Simulation summary

Crystal & Symmetry & Case & Functional & Energy relative to the R3m structure [meV/atom] \\
\hline
4H-silicon carbide & P6_3mc, No. 186 & starting from the P63mc structure & PBEsol & -0.12 \\